DFT results

CH3CH adsorbed on Ru/Si-terminated CsCl-type RuSi(110) / r2SCAN+rVV10//rev-vdW-DF2 (remark: the same calculation in rev-vdW-DF2 missed its lab check) / formation energy relative to CH4(g) and H2(g) 1.96 eV
Ru(CH3C(CH)C(CH2)CH3)(CO)3 on Ru(10-11) / optB88-vdW//rev-vdW-DF2 (remark: the same calculation in rev-vdW-DF2 missed its lab check; some starts fell apart, so it may be short-lived) / reaction energy to form it from solid ruthenium and gaseous CH4, H2O and H2 6.83 eV
single hydrogen atom at an oxygen vacancy site in amorphous In-Ga-Zn oxide, cation ratio In:Ga:Zn = 5:1:3, averaged over sites, Fermi level at EC, chemical potentials from ½O2 and ½H2 / HSE06 (relaxed in HSE06) (remark: a learned potential made the glass; not checked against measurements) / formation energy in charge state +1 2.90 eV
CH3C(CH2)NCHCNC adsorbed on Ni-terminated δ-Ni2Si(100) (axes b < a < c) / RPBE//rev-vdW-DF2 (remark: the same calculation in rev-vdW-DF2 missed its lab check) / reaction energy to form it from the gases CH4, NH3 and H2 10.51 eV
CH3CH2CH2CH on Rh(111) / RPBE//rev-vdW-DF2 (remark: the same calculation in rev-vdW-DF2 missed its lab check; some starts fell apart, so it may be short-lived) / formation energy relative to CH4(g) and H2(g) 3.58 eV
O interstitial in amorphous In2O3, at a site where it rests at charge 0 as a peroxide ion, with O bonded to In at 2.22 Å, In at 2.28 Å, In at 2.34 Å, and O bonded to In at 2.15 Å, In at 2.51 Å, Fermi level at the conduction band minimum, against ½O2 / DD-PBE0 (remark: a learned potential made the glass; not checked against measurements, and a related check on crystals missed; one site in one model) / formation energy in charge state 0 0.44 eV / formation energy in charge state -2 -0.92 eV
an interstitial O2 molecule in amorphous In-Ga-Zn oxide (In:Ga:Zn = 1:4:1), at a site beside a void where it rests at charge 0 as a triplet O2 molecule, with O bonded to no metal, and O bonded to no metal, Fermi level at the conduction band minimum, against O2 gas / HISS (remark: a learned potential made the glass; not checked against measurements, and a related check on crystals missed; without dispersion; one site in one model) / formation energy in charge state 0 0.45 eV / formation energy in charge state -1 -0.14 eV / formation energy in charge state -2 -0.85 eV
F interstitial in amorphous Ga2O3, fluoride site in the -1 state, F bound to 2 Ga (1.94, 2.13 Å), EF at the CB edge, ref. ½F2 / HSE06 (relaxed in HSE06) (remark: a learned potential made the glass; not checked against measurements; one site in one model) / formation energy in charge state -1 -3.56 eV
near-interfacial V_O in an amorphous Al2O3/InGa3Zn2O8 bilayer, both layers amorphous, d = 0.3 Å from interface 1 into a-InGa3Zn2O8, first shell 1 Al / 1 Ga / 1 Zn, EF = EV (a-InGa3Zn2O8), μ ref. O2 molecule / HSE06 hybrid DFT (remark: one site in one model; includes a wider rearrangement of the stack; not converged with the cell's size; a lower structure may be missing; not checked against measurements) / defect formation energy in charge state +2 -2.53 eV
Co(CH2CCH2)(CO)3 on Co(0001) / optB88-vdW//rev-vdW-DF2 (remark: the same calculation in rev-vdW-DF2 missed its lab check) / reaction energy to form it from solid cobalt and gaseous CH4, H2O and H2 6.63 eV
near-interfacial H_i defect in an a-HfO2/a-InGa3Zn2O8 stack, z = 1.9 Å into a-InGa3Zn2O8 (z = 0 at interface 2), nearest bonded atoms 1 O at q = +1 and 1 In at q = -1, εF = ε_VBM of a-InGa3Zn2O8, μ set by molecular H2 / HSE06 hybrid DFT (remark: one site in one model; includes a wider rearrangement of the stack; not checked against measurements) / defect formation energy in charge state +1 -3.44 eV
Al(hfac) adsorbed on Cu(111), hfac: hexafluoroacetylacetonate / optB88-vdW//rev-vdW-DF2 (remark: the same calculation in rev-vdW-DF2 missed its lab check) / formation energy E_f with respect to solid aluminum and gaseous H2O, CH4, HF and H2 6.99 eV
amorphous InGaZnO4 (quenching rate = 3 K/ps) with one O atom replaced by F, O site with Zn–O = 1.97 Å and In–O = 2.10, 2.27, 2.45 Å before defect formation, EF = E_CBM, chemical potentials from ½F2 and ½O2 / r2SCAN meta-GGA (remark: a learned potential made the glass; not checked against measurements; one site in one model) / formation energy in charge state +1 -1.55 eV
SiCl2I adsorbed on Si-terminated tetragonal MoSi2(112) / rev-vdW-DF2 (remark: this method missed its lab check; some starts fell apart, so it may be short-lived) / ΔE_form (ref. HCl(g), SiH4(g), HI(g), H2(g)) -3.52 eV
near-interfacial V_O in an amorphous ZrO2/SiO2 bilayer, both layers amorphous, mixed Si/Zr coordination (1 Si, 1 Zr), 0.3 Å inside a-ZrO2 from interface 1, EF at the top of the a-ZrO2 valence band, μ set by molecular O2 / r2SCAN meta-GGA (remark: one site in one model; a lower structure may be missing; not checked against measurements) / defect formation energy in charge state +2 0.56 eV
self-trapped holes (a peroxide at charge +2) in amorphous In-Ga oxide (In:Ga = 1:5), on atoms within a few Å of an O site at the top of the valence band, originally bonded to Ga at 1.84 Å, Ga at 1.89 Å, Ga at 1.95 Å, Fermi level at the conduction band minimum, against the perfect film / r2SCAN meta-GGA (remark: a learned potential made the glass; not checked against measurements, and a related check on crystals missed; one site in one model) / formation energy in charge state +2 3.62 eV
Ti(CH3CH(CH3)O)2 adsorbed on Si/Ti-terminated Ti5Si3(0001) / optB88-vdW//rev-vdW-DF2 (remark: the same calculation in rev-vdW-DF2 missed its lab check; the program warned about an electronic state) / reaction energy to form it from solid titanium and gaseous CH4, H2O and H2 -0.66 eV
Ta(CH3O)4N adsorbed on the N termination of epsilon-TaN(10-11) / r2SCAN+rVV10//rev-vdW-DF2 (remark: the same calculation in rev-vdW-DF2 missed its lab check) / formation energy E_f with respect to solid tantalum and gaseous CH4, H2O, NH3 and H2 -3.52 eV
N on O's site in amorphous In-Ga-Zn oxide (In:Ga:Zn = 3:1:2), at an O site originally bonded to Zn at 1.93 Å, Zn at 1.94 Å, In at 2.05 Å, Fermi level at the conduction band minimum, against ½N2 and ½O2 / HSE06 hybrid DFT (remark: a learned potential made the glass; not checked against measurements, and a related check on crystals missed; one site in one model) / formation energy in charge state +1 5.45 eV / formation energy in charge state -1 4.31 eV
one added water molecule (whole or as two hydroxyls) in amorphous In-Zn oxide (In:Zn = 1:1), at a site beside a void where it rests at charge 0 as two hydroxyls, with O bonded to Zn at 1.99 Å, Zn at 2.10 Å, In at 2.30 Å, and O bonded to In at 2.15 Å, In at 2.23 Å, Fermi level at the conduction band minimum, against water vapour / HSE06 hybrid DFT (remark: a learned potential made the glass; not checked against measurements, and a related check on crystals missed; without dispersion; one site in one model) / formation energy in charge state 0 -1.03 eV
interstitial F in amorphous Ga-Zn oxide (Ga:Zn = 1:2), at a site where it rests at charge -1 as a fluoride ion, with F bonded to Ga at 1.95 Å, Zn at 2.32 Å, Zn at 2.35 Å, Fermi level at the conduction band minimum, against ½F2 / HSE06 (relaxed in HSE06) (remark: a learned potential made the glass; not checked against measurements; one site in one model) / formation energy in charge state -1 -3.04 eV
CH3C(C)(CH3)NH2 adsorbed on Ni(111) / r2SCAN+rVV10//rev-vdW-DF2 (remark: the same calculation in rev-vdW-DF2 missed its lab check) / reaction energy to form it from the gases CH4, NH3 and H2 3.01 eV
adsorbed CHCCHCCH on Al/Ir-terminated IrAl(110) / RPBE//rev-vdW-DF2 (remark: the same calculation in rev-vdW-DF2 missed its lab check) / formation energy relative to CH4(g) and H2(g) 7.88 eV
SiCl adsorbed on Si-terminated ZrSi2(021) (axes c < a < b) / optB88-vdW//rev-vdW-DF2 (remark: the same calculation in rev-vdW-DF2 missed its lab check) / reaction energy to form it from the gases SiH4, HCl and H2 -1.60 eV